Calculated properties

1. thermal ALD of TiSi₂ on the Si-terminated (021) surface of C49-phase TiSi₂ (axes a < c < b), TiBr₄ then SiHCl₃ then H₂, doses: 10 Pa for 2 s then 100 Pa for 10 s then 100 Pa for 10 s, with 5 s purges: a mean-field microkinetic model on rev-vdW-DF2 (worse than guessing on published processes) (remark: this model missed its lab check; some by-products' volatility is assumed; saturation is unsure, as dense layers rebuild the surface; no growth of TiSi2; that may be false, as this functional puts deposition too far uphill) net GPC (Si, 200 °C) -0.018 atoms/nm², net GPC (Ti, 200 °C) -0.0090 atoms/nm², net GPC (Si, 300 °C) -0.25 atoms/nm², net GPC (Ti, 300 °C) -0.12 atoms/nm²
2. thermal ALD of WSi2 on Si-terminated tetragonal WSi2(112) from W((CH3)3CN)2(N(CH3)2)2, then SiH4, then H2, doses: 10 Pa for 2 s then 100 Pa for 10 s then 100 Pa for 10 s, with 5 s purges: a mean-field microkinetic model on r²SCAN+rVV10//rev-vdW-DF2 (worse than guessing on published processes) (remark: this model missed its lab check; growth from the precursor alone may be false; the model has no sink for the precursor's carbon, so any that stays limits growth; saturation is unsure, as dense layers rebuild the surface; no growth of WSi2, with solid Si3N4 favoured; that may be false, as this functional puts deposition too far uphill) net GPC (Si, 400 °C) 0.20 atoms/nm², net GPC (W, 400 °C) 0.10 atoms/nm²
3. Ti(CH₃CH(CH₃)O)4/SiH₄/H₂ thermal ALD of Ti₅Si₃ on Si/Ti-terminated Ti₅Si₃(0001), doses: 10 Pa for 2 s then 100 Pa for 10 s then 100 Pa for 10 s, with 5 s purges: a mean-field microkinetic model on rev-vdW-DF2 (worse than guessing on published processes) (remark: this model missed its lab check; the model has no sink for the precursor's carbon, so any that stays limits growth; no growth of Ti5Si3, with solid TiO favoured; that may be false, as this functional puts deposition too far uphill) net GPC (Si, 100 °C) 0.00 atoms/nm², net GPC (Ti, 100 °C) 0.00 atoms/nm²
4. thermally activated (plasma-free) ALD of NbSi₂ on NbSi₂(101̄2) with Si termination, half-cycles in the order NbBr₅, SiH₃CH₃, doses: 10 Pa for 2 s then 100 Pa for 10 s, with 5 s purges: a mean-field microkinetic model on r²SCAN+rVV10//rev-vdW-DF2 (worse than guessing on published processes) (remark: this model missed its lab check; some by-products' volatility is assumed; saturation is unsure, as dense layers rebuild the surface; no growth of NbSi2, with solid Nb3Br8 favoured; that may be false, as this functional puts deposition too far uphill) net GPC (Si, 100 °C) -0.0069 atoms/nm²
5. thermal ALD of CoSi2 on Si-terminated CoSi2(111) from Co(CO)3(NO), then SiH4, then H2, doses: 10 Pa for 2 s then 100 Pa for 10 s then 100 Pa for 10 s, with 5 s purges: a mean-field microkinetic model on r²SCAN+rVV10//rev-vdW-DF2 (worse than guessing on published processes) (remark: this model missed its lab check; the model has no sink for the precursor's carbon, so any that stays limits growth; saturation is unsure, as dense layers rebuild the surface; self-limited growth, with solid Si3N4 favoured) net GPC (Si, 400 °C) 0.98 atoms/nm²